Computed values

| Compound | Symmetry | Case | Theory | Remark | Anisotropic component (A∥ − A_iso)/2 of the ⁹¹Zr hyperfine tensor [MHz] |
|---|---|---|---|---|---|
| monoclinic ZrO2 | P21/c | Si on Zr's site next to Sr on Zr's site, charge -1, spin 1/2, about C1 symmetry, nucleus: Zr with 7 O at 2.08 to 2.27 Å, 2.27 Å from the atom with the most spin | PBEsol on HSE06 geometries | this charge is never the stable one; the isotropic part lacks core polarization | -0.21 |
| ordered Hf0.5Zr0.5O2 | Pc | Si-Si pair (Si_Hf–Si_Hf), polar orthorhombic phase, Hf and Zr in alternate (001) planes, charge -1, spin 1/2, about C1 symmetry, nucleus: Zr with 8 O at 2.15 to 2.62 Å, with the most spin | PBEsol on HSE06 geometries | hardly checked against measurements for such a metal; this charge is never the stable one; the orbital term is left out, and may be large; the isotropic part lacks core polarization | -17.1 |